r2SCAN+rVV10 gives trimethylaluminium adsorbed on TiN(111), with a full layer of O in the places of the next N, and H on one O in three (0.93 nm² cell) a shortest distance from the molecule's Al to the surface's O of 1.91 Å and a net molecular charge in the adsorbed state (Bader partitioning) of 0.10 e.
r2SCAN+rVV10 gives isopropoxodimethylaluminium adsorbed on a full inhibitor layer of bis(dimethylamino)dimethylsilane (bound by SiMe2(NMe2)2 + H* → SiC4H12N* + C2H7N; 1.8 per nm²), less one molecule per cell, on a-Al2O3 slab with 7.2 surface OH per nm² (1.11 nm² cell) (remark: one patch of a glass that a learned potential made; the slab has a lower form) a shortest distance from the molecule's Al to the surface's O of 1.89 Å, a shortest distance from the molecule's O to the surface's Al of 1.88 Å, a z-position of the precursor Al relative to the top heavy atom of the undisturbed layer of -1.7 Å and a net molecular charge in the adsorbed state (Bader partitioning) of 0.01 e.